Computed values

| Compound | Symmetry | System | Theory | Remark | Result |
|---|---|---|---|---|---|
| Si | Fd-3m | Sn on Si's site at the coherent twin boundary on (111), charge 0 | r2SCAN (VASP) | - | Q_Bader(Sn), site nearest the fault plane 0.1 e; d_min(Sn–Si) at the site closest to the fault plane 2.532 Å; Sn off-site displacement (site nearest the fault plane) 0.01 Å; Bader charge of Sn far from the fault 0.1 e; shortest nearest-neighbour distance d(Sn–Si) at a site remote from the fault 2.530 Å; off-site shift Δr(Sn) at a site remote from the fault 0.00 Å |
| amorphous Si₃N₄ film surface with NH₂ and NH site densities of 4.3 and 4.3 nm⁻², respectively | - | reaction aniline → NHPh* + H* (by N-H scission, opening one of the surface's Si-N bonds), at a gas pressure of 10 Pa, in a 1.16 nm² simulation cell | transition-state theory on optB88-vdW//r2SCAN+rVV10 | r2SCAN+rVV10 missed its lab check on sticking probabilities; its edge-sharing tetrahedra may be unusually reactive; one patch of a glass that a learned potential made; the adsorbed and transition states count from slightly different forms of the surface; the product can fall back, so it assumes a further step that takes 1 s; the slab has a lower form | log10 of the net rate per site in s⁻¹ at 150 °C, for this reaction in the absence of competing ones -8.1; log10 of the net rate per site in s⁻¹ at 250 °C, for this reaction in the absence of competing ones -7.1; log10 of the net rate per site in s⁻¹ at 350 °C, for this reaction in the absence of competing ones -7.9; log10 of the net rate per site in s⁻¹ at 450 °C, for this reaction in the absence of competing ones -8.7 |
| α-cristobalite SiO₂(101) surface with 4.9 single silanol groups per nm² | - | loss peak (mostly the antisymmetric Si-O stretch of O bonded to two Si) in the infrared difference spectrum (after less before, reacting groups only, field normal to the surface, 20 cm-1 line width) of the step O-SiH2I* + H2O → O-SiH2(OH)* + HI (earlier: SiH2I2 binds at O-H and loses I as HI), simulation cell of 1.6 nm² | r2SCAN+rVV10 | such values missed their lab check in r2SCAN+rVV10; the product may have lower forms | harm. freq. 1169 cm-1 |
| gaseous FeCpEt(CO)⁺ | - | doublet, cation of: carbonyl(cyclopentadienyl)(ethyl)iron | ωB97X-D3(BJ) | - | zero-point energy 4.371 eV |
| the reaction ScCl* → Sc* + Cl* on Al/Sc-terminated Al3Sc(111) precovered with 12.1 N per nm² | - | 1.16 nm² cell | harmonic transition-state theory on RPBE//rev-vdW-DF2 | the surface itself rearranges; the layer has a lower arrangement that the search missed; the barrier may be too high, as the path starts above the reactants' lowest state; the layer rearranges into a higher form than its reference, and a lower one may exist; may include a further rebuilding of the surface | log10 kf(200 °C) in s⁻¹ -5.5; log10 kf(300 °C) in s⁻¹ -2.4; log10 kf(400 °C) in s⁻¹ -0.1 |
| neutral loss of NSi₂H₆ on electron ionization of gaseous SiH₃(NSi₂H₆) (products: SiH₃⁺ + NSi₂H₆ + 2 e⁻) | - | - | ωB97M-V//ωB97X-D3(BJ) | not checked against measurements | reaction threshold energy from thermochemistry at 0 K 12.65 eV |
| *MoCl₄ → *MoCl₃ + *Cl on Mo(110) predosed with oxygen to 10.7 atoms nm⁻² | - | A = 1.12 nm² | rev-vdW-DF2 | this method missed its lab check on clean surfaces' barriers; it may split as it lands; a ligand has nearly left the adsorbed molecule; the layer has a lower arrangement that the search missed | ETS − EIS, with the adsorbed reactant as initial state 0.05 eV |
| gas-phase dissociation GaMe2(NSi2H6) → GaMe(NSi2H6) + CH3 | - | - | CCSD(T)//ωB97X-D3(BJ) | not checked against measurements | 0 K bond dissociation energy 3.29 eV |
| gaseous Ru(PhEt)(cod) | - | name: (1,5-cyclooctadiene)(ethylbenzene)ruthenium | ωB97M-V without VV10//ωB97X-D3(BJ) | - | μ 2.59 D |
| monoclinic IGZO | P2/m | V_Zn–V_Zn pair, Ga and Zn ordered in rows, charge -1, spin 1/2, about C1 symmetry, nucleus: Ga with 5 O at 1.88 to 2.06 Å, 2.89 Å from the atom with the most spin | HSE06 | the isotropic part lacks core polarization | ⁶⁹Ga A-tensor eigenvalue of least magnitude -41.6 MHz; ⁶⁹Ga principal hyperfine coupling constant (second largest in magnitude) -45.5 MHz; principal value of A(⁶⁹Ga) with the greatest magnitude -47.0 MHz |
| CH₃NHCH/Rh(111) | - | - | RPBE//rev-vdW-DF2 | the same calculation in rev-vdW-DF2 missed its lab check | E_form (ref. CH₄(g), NH₃(g), H₂(g)) 2.51 eV |
| gas-phase reaction MoCl5 + Si(CH3)(OSiH3)3 → Mo(CH3)Cl4 + SiCl(OSiH3)3 | - | second reactant: a molecular model of a methyl; surface modeled: a low-k organosilicate | PBE0-D3(BJ)//ωB97X-D3(BJ) | not checked against measurements | H(products) − H(reactants) at 298 K -7.3 kJ mol⁻¹ |
| AlH₂(CH₃)(a) → AlH₂(a) + CH₃(a), IrAl(110), Al/Ir termination | - | - | rev-vdW-DF2 | this method missed its lab check; the barrier may be far too high, as the path may not begin at the reactant's lowest pose | transition-state energy referenced to the vapor-phase reactant -2.42 eV |
| bare Co(0001) | - | surface Co atom (bonded to 9 Co, and to Al of the adsorbate; level with the adsorbate-free surface's top heavy atom; one of 3 alike) beside reacted AlEt3 (split into C4H10Al (on Co) and C2H5 (on Co)), coverage 1.19 per nm² | PBEsol ΔSCF on r2SCAN+rVV10 geometries | its lab check passed, but had no case like this; its calibration, in a metal, may not carry over; other products may be lower; about the mean of a spin-split line | EB(Co 2p3/2) (EF = 0, calibrated to one experimental line) 778.21 eV |
| Cu | Fm-3m | O-S pair (interstitial O and S on Cu's site), 108-site supercell, 2.64 Å apart, sharing no host neighbours, O beside 5 Cu | r2SCAN | not checked against measurements | binding energy (positive for attraction) 0.229 eV |
| the gas-phase protolysis Pt(acac)2 + HCOOH → Pt(HCOO)(acac) + Hacac | - | Hacac: acetylacetone (enol), acac: acetylacetonate | transition-state theory with Eckart tunneling on ωB97M-V//ωB97X-D3(BJ) | this method missed its lab check on rates; part of the path wasn't followed, so the barrier may be higher | log₁₀ of the rate coefficient in cm³ molecule⁻¹ s⁻¹ at 100 °C in the high-pressure limit -19.8; log₁₀ of the rate coefficient in cm³ molecule⁻¹ s⁻¹ at 200 °C in the high-pressure limit -18.6; log₁₀ of the rate coefficient in cm³ molecule⁻¹ s⁻¹ at 300 °C in the high-pressure limit -17.8; log₁₀ of the rate coefficient in cm³ molecule⁻¹ s⁻¹ at 400 °C in the high-pressure limit -17.2 |
| gas-phase reaction CH3NNH → CH3NN + H | - | - | a collision-limit estimate on ωB97M-V//PBE0-D3(BJ) with Lindemann falloff | not checked against measurements | common logarithm of an upper bound to k in s⁻¹ at 300 °C, N₂ bath gas at 100 Pa -9.9 |
| TaN | Fm-3m | randomly placed Ta vacancies, 2.9 per 100 lattice sites, or 6% of the Ta sites, atoms at rest, averaged over directions | r2SCAN + Kubo-Greenwood on PBEsol geometries | not checked against measurements; over 15% unsure, as the sampled cells differ; may be somewhat high, as the method gives the perfect crystal a resistivity too; the perfect host distorts too; part may come from the host's own distortion | residual electrical resistivity 67.8 μΩ-cm; ρ_res/c (c = defect concentration) 24 μΩ cm per % of sites |
| breakdown of Si(CH₃)₃ already adsorbed on ruthenium (0001) into Si(CH₃)₂* and CH₃* | - | - | harmonic transition-state theory on optB88-vdW//rev-vdW-DF2 | the same calculation in rev-vdW-DF2 missed its lab check on barriers | log10 kf(200 °C) in s⁻¹ 10.6; log10 kf(300 °C) in s⁻¹ 11.0; log10 kf(400 °C) in s⁻¹ 11.2; log10 of the reverse rate coefficient in s⁻¹ per surface site at 300 °C, for unit coverages of the reacting species 6.6 |
| monoclinic hafnium oxide | P2₁/c | Pb_Hf center, μ_tot(q = -1) = 1 μB, μ_tot(q = -2) = 0 μB | HISS | one charge is never the lowest (negative U); the host also self-traps holes; such values missed their lab check | free-to-bound emission linewidth at 0 K (hole capture in charge state -2) 0.58 eV |
| gas-phase dissociation AlMe2(acac)⁻ → AlMe(acac) + CH3⁻ | - | acac: acetylacetonato | ωB97M-V//ωB97X-D3(BJ) | not checked against measurements | dissociation energy at 0 K 4.49 eV |
| aqueous reaction of HOCl with Ge(GeH₃)(OH)₂-GeH₃ (a model cluster for germanium) that oxidizes the Ge–Ge bond | - | 3 additional explicit water molecules, 1 M etchant, stepwise oxidation | PBE0-D3(BJ)/SMD//B3LYP-D4 | this method missed its lab check; B3LYP-D4 and ωB97M-V disagree, so the saddle may be misplaced; ωB97M-V's barriers for Ge and SiGe are far above those from measured etch rates | Gibbs free energy of activation ΔG‡ at 25 °C for the greatest climb from the reactants or any previously reached minimum 82.1 kJ mol⁻¹; log₁₀(k_TST/s⁻¹) per bond (25 °C, [etchant] = 1 M) -1.6 |
| amorphous SiO₂ film with W(110) top and bottom electrodes and 1.8 × 10¹⁴ cm⁻² of extra oxygen | - | W atom (bonded to 10 W at 2.59 to 3.21 Å; in the electrode's outer plane) in a stack | r2SCAN | one small model of the interface; the stack has a lower, rebuilt form | q_Bader(W) in the ground state 0.03 e |
| monoclinic HZO | Pc | C_O–F_O pair, polar orthorhombic phase, Hf and Zr in alternate (001) planes, charge -1, on the O site with 2 Hf at 2.12 to 2.24 Å and 2 Zr at 2.15 to 2.26 Å and the O site with 2 Zr at 2.03 to 2.16 Å and 1 Hf at 2.13 Å, atom: F with 2 Zr at 2.09 to 2.37 Å, 1 Hf at 2.27 Å, 1 C at 2.59 Å and 3 O at 2.66 to 2.69 Å, part of the defect | PBEsol ΔSCF on r2SCAN geometries | such values missed their lab check, which had only other elements | F 1s core-level shift with respect to F_O in the +1 charge state -0.57 eV |
| amorphous Si2N2O | - | reaction Si-O + NH3 → Si-NH2 + H-O of one molecule with one Si-O bond, at one 1.61 Å bond picked as typical, with the attacked Si bonded to 1 O and 3 N, and the leaving O to 2 Si at an angle of 163° to the bond | r2SCAN+rVV10 | this method missed its lab check on reaction energies; a learned potential made the glass; other bonds change too | ΔG of reaction at 25 °C, 1 bar per gas 1.66 eV; ΔG of reaction at 400 °C, 1 bar per gas 2.33 eV; ΔG of reaction at 900 °C, 1 bar per gas 3.19 eV |
| In-Ga-Zn oxide (amorphous, 2:1:2 metal atomic ratio) | - | O atom (neighbours Zn at 1.93 Å (which has 4 O), Zn at 2.02 Å (4 O), Zn at 2.05 Å (4 O), In at 2.26 Å (5 O); 3.93 Å from the defect) at an O vacancy holding one H (charge -1; as H on metal; the missing O was bonded to 3 In and 1 Ga; nearest metals Ga at 1.6 Å, In at 2.2 Å, In at 2.4 Å, In at 2.5 Å and Ga at 3.4 Å) | r2SCAN | such values missed their lab check; a learned potential made the glass; the structure isn't a minimum in HSE06; it may ionize in a larger cell; metals trap two of the electrons, and in HSE06 such forms are almost never as stable as charge +1; the sign means little, as η is near 1 | ¹⁷O NMR quadrupolar coupling parameter C_Q -2.68 MHz; electric field gradient asymmetry parameter 0.82 |
| W(110) (clean surface) | - | surface W atom (bonded to 10 W, and to 2 F of the adsorbate; level with the adsorbate-free surface's top heavy atom) beside reacted SF6 (split into FS (on W) and 5 × F (on W)), surface coverage 0.88 nm⁻² | r2SCAN on r2SCAN+rVV10 geometries | other products may be lower | ground-state q_Bader(W) 0.39 e; net Bader charge of the core-ionized tungsten atom, core-hole charge included -0.12 e |
| pair of neutral F and Co atoms in vacuum | - | spin treatment: unrestricted, state: lowest found | scalar-relativistic r2SCAN | - | ⟨S²⟩ value at R = 0.9 Å 2.00; ⟨S²⟩ value at R = 1 Å 2.01; ⟨S²⟩ value at R = 1.1 Å 2.01; ⟨S²⟩ value at R = 1.2 Å 2.01; ⟨S²⟩ value at R = 1.3 Å 2.01; ⟨S²⟩ value at R = 1.4 Å 2.01 |
| 3C-silicon carbide | - | V_C–V_Si pair, 3C structure, defect charge +1, electron spin 3/2, nearly C3v-symmetric | HSE06 | such values missed their lab check; a state with opposed spins is lower; not HSE06's ground state; not corrected for spin contamination | ZFS parameter D (spin-spin only) 1456 MHz; magnitude of the zero-field splitting parameter E (spin-spin contribution only) 0.00 MHz |
| gas-phase dissociative ionization e⁻ + RuCpMe → RuCp + CH3⁺ + 2 e⁻ | - | - | r2SCAN-D4//ωB97X-D3(BJ) | not checked against measurements | reaction threshold energy from thermochemistry at 0 K 13.05 eV |
| a 6-atom Co cluster on monolayer 1T-HfS2 | - | lowest form found, unreacted with the surface | rev-vdW-DF2 | the same calculation in r2SCAN+rVV10 missed its lab check; a larger cell may hold a lower, longer shape; rests on an intact structure that is metastable against reacting with the surface; the flat form isn't level | energy gain per atom on clustering of isolated adatoms (positive if clustering is favorable) -0.16 eV; formation energy per atom relative to the bulk metal 1.34 eV; per-atom atomisation energy of the adsorbed cluster into gas-phase atoms, leaving the clean slab 3.83 eV; energy cost of dividing into two surface-bound clusters with 4 and 2 atoms -0.49 eV; energy cost of dividing into two surface-bound clusters with 3 and 3 atoms -1.02 eV |
| As-for-Si substitution at the CSL interface of tetragonal WSi₂(110) and TiN(111) (N-terminated) | - | 1 solute per 0.71 nm², 4:9 surface unit cell match, twist angle 0.2°, TiN strain 1.2% and 0.4% | PBEsol | not checked against measurements; an idealized interface, with no sites tried inside the TiN | minimum segregation energy over all sites, relative to a substitutional site in bulk WSi₂ (negative if bound) -0.99 eV |